Crystal	Space group	Functional	Result
orthorhombic Ba$_2$CdThTe$_5$	Cmc2$_1$	r2SCAN+rVV10	barium 5p occupation number per atom 6.0; normalized first moment of the occupied Ba 5p projected density of states about the VBM -12.91 eV; cadmium 4d occupation number per atom 10; normalized first moment of the occupied Cd 4d projected density of states about the VBM -8.19 eV; thorium 6d occupation number per atom 2.4; thorium 5f occupation number per atom 0.6
Y2Ag3Si	Fmmm	r2SCAN meta-GGA	yttrium 4d occupation number per atom 2.1; DOS-weighted average of E − E$_F$ over occupied Y 4d states -2.23 eV; silver 4d occupation number per atom 9.7; DOS-weighted average of E − E$_F$ over occupied Ag 4d states -5.23 eV; silicon 3p occupation number per atom 3.4; DOS-weighted average of E − E$_F$ over occupied Si 3p states -2.44 eV
orthorhombic La$_2$Pd$_5$Cu$_5$	Pmmm	r2SCAN meta-GGA	copper 3d occupation number per atom 9.7; DOS-weighted average of E − E$_F$ over occupied Cu 3d states -2.75 eV
monoclinic MgPd$_6$In$_3$	P2$_1$/m	r2SCAN meta-GGA	palladium 4d occupation number per atom 9.4; DOS-weighted average of E − E$_F$ over occupied Pd 4d states -3.03 eV; indium 5s occupation number per atom 1.1; DOS-weighted average of E − E$_F$ over occupied In 5s states -6.49 eV; indium 5p occupation number per atom 2.1; DOS-weighted average of E − E$_F$ over occupied In 5p states -3.76 eV
orthorhombic Nb$_{12}$GaSn$_3$	Pmmm	r2SCAN meta-GGA	tin 5s occupation number per atom 1.2; DOS-weighted average of E − E$_F$ over occupied Sn 5s states -8.36 eV; tin 5p occupation number per atom 2.8; DOS-weighted average of E − E$_F$ over occupied Sn 5p states -3.21 eV
monoclinic Na$_2$Bi(AsO$_4$)(CO$_3$)	P2$_1$/m	r2SCAN meta-GGA	bismuth 6s occupation number per atom 1.8; normalized first moment of the occupied Bi 6s projected density of states about the VBM -8.17 eV; bismuth 6p occupation number per atom 1.3; normalized first moment of the occupied Bi 6p projected density of states about the VBM -3.74 eV; carbon 2p occupation number per atom 1.4; normalized first moment of the occupied C 2p projected density of states about the VBM -5.79 eV
SrLaNi₂Sn₄	Amm2	r2SCAN meta-GGA	lanthanum 5d occupation number per atom 2.2; DOS-weighted average of E − E$_F$ over occupied La 5d states -2.26 eV; lanthanum 4f occupation number per atom 0.2; DOS-weighted average of E − E$_F$ over occupied La 4f states -1.51 eV; nickel 3d occupation number per atom 9.0; DOS-weighted average of E − E$_F$ over occupied Ni 3d states -1.84 eV
Nb12InAl3	Pmmm	r2SCAN meta-GGA	niobium 4d occupation number per atom 4.3; DOS-weighted average of E − E$_F$ over occupied Nb 4d states -1.82 eV; indium 5s occupation number per atom 1.0; DOS-weighted average of E − E$_F$ over occupied In 5s states -6.54 eV; indium 5p occupation number per atom 2.3; DOS-weighted average of E − E$_F$ over occupied In 5p states -2.58 eV